ScInSe2 (R3m), (11-20) surface plane, 7.6 Å thick | HSE | CBM depth below vacuum 3.77 eV